crystal	case	theory	remark	result
SiO2(0001) (α-quartz) with a surface hydroxyl density of 9.7 nm⁻² in the form of geminal silanols	etch step (*O)2SiF2 + HCl(g) → (*O)SiClF2 + *OH (HCl breaking the Si-O back bond), 1.44 nm² supercell	RPBE//r2SCAN+rVV10	r2SCAN+rVV10 missed its lab check on barriers; a higher saddle may lie on the way; the saddle covers only a later part of the step; the saddle covers only part of the step	reverse barrier 0.49 eV
dimer-reconstructed Si(100)-(2×1) surface with each dimer atom capped by one H	etch step (*Si)2(*SiH)SiF + HF(g) + HF(g) → (*Si)2SiF2 + *SiH2 + HF(g) (HF breaking the Si-Si dimer bond, with a second HF as the proton's relay), 1.18 nm² supercell	rev-vdW-DF2//r2SCAN+rVV10	r2SCAN+rVV10 missed its lab check on barriers; other bonds change too	reverse barrier (from the adsorbed products) 0.55 eV